With hybrid DFT (HSE06), we obtain for BiBr6CsPb (space group P312) a calculated bandgap energy of 3.8 eV.
With r2SCAN+U, we obtain for BaCoSiO4 (space group P1) a calculated bandgap energy of 3.5 eV.
With hybrid DFT (HSE06), we obtain for F6HgK2Pd (space group Fm-3m) a calculated bandgap energy of 2.4 eV.
With hybrid DFT (HSE06), we obtain for CuLiTe (space group P4/nmm) a calculated bandgap energy of 2.0 eV.
With r2SCAN+U, we obtain for Cs9Ni8O17 (space group Cm) a calculated bandgap energy of 0.1 eV.
With r2SCAN+rVV10, we obtain for Br6Na3Sc (space group Fm-3m) a calculated bandgap energy of 3.5 eV.
With r2SCAN+rVV10, we obtain for 2H-Br2La (space group P6_3/mmc) a calculated bandgap energy of 0.9 eV.
Calculations on LaLi2N3V (space group C2/m) with hybrid DFT (HSE06) yield a calculated bandgap energy of 0.7 eV.
With DFT (r2SCAN), we obtain for Ni4GaGe (space group Pmn21) a calculated bandgap energy of 0.0 eV.
Calculations on Cu2MgO4 (space group Imma) with DFT (r2SCAN) yield a calculated bandgap energy of 0.0 eV.
Calculations on KLi2(OH)3 (space group P21/m) with hybrid DFT (HSE06) yield a calculated bandgap energy of 6.6 eV.
Calculations on NpIr2Ge2 (space group P21/m) with DFT (r2SCAN) yield a calculated bandgap energy of 0.0 eV.
With HSE06+D3, we obtain for perovskite CuF3K (space group I4/mcm) a calculated bandgap energy of 4.5 eV.
Calculations on BeCa2Sb2 (space group Ibam) with hybrid DFT (HSE06) yield a calculated bandgap energy of 0.5 eV.
With DFT (r2SCAN), we obtain for SbScV2 (space group Fm-3m) a calculated bandgap energy of 0.9 eV.
With r2SCAN+U, we obtain for Al2CrO4 (space group I4_1/amd) a calculated bandgap energy of 1.5 eV.
Calculations on NaSiBO4 (space group P63) with DD-r2SCANH yield a calculated bandgap energy of 9.9 eV.
Calculations on Cl6MoTi (space group P312) with r2SCAN+U+rVV10 yield a calculated bandgap energy of 1.7 eV.
With r2SCAN+rVV10, we obtain for Ni4RbS4 (space group Cmmm) a calculated bandgap energy of 0.0 eV.
With hybrid DFT (HSE06), we obtain for CaGeO3 (space group Cmcm) a calculated bandgap energy of 5.0 eV.
With r2SCAN+rVV10, we obtain for Bi2CdS4 (space group Pnma) a calculated bandgap energy of 1.5 eV.
Calculations on BaH4Pt (space group C2/c) with DFT (r2SCAN) yield a calculated bandgap energy of 3.1 eV.
Calculations on F6HgNbRb (space group F-43m) with DD-r2SCANH with spin-orbit coupling yield a calculated bandgap energy of 5.8 eV.
With hybrid DFT (HSE06), we obtain for alabandite (MnS) a calculated bandgap energy of 2.9 eV.